Computed values

| crystal | symmetry | system | theory | remark | average DOS within approximately ±0.4 eV of the Fermi level [states/eV per atom] |
|---|---|---|---|---|---|
| Pt<sub>4</sub>S<sub>4</sub>Se<sub>3</sub>Te | P1 | Pt<sub>S</sub><sup>0</sup> center (site 2 of 4), 24-atom host supercell | rev-vdW-DF2 | doubtful: the average over energy may be far from the value at the Fermi level itself, and can even change the other way | 0.203 |